{"formula": "H-covered diamond(001)-2×1", "case": "neutral S atom on C's site, 1.01 nm² cell", "xc": "r2SCAN+rVV10", "remark": "a carrier lies partly on the slab's underside; the dopant has lost some of that site's bonds", "average S–host bond length for S in the second atomic layer [Å]": 1.81, "mean S–host bond distance at a third-layer site beneath a dimer row [Å]": 1.70}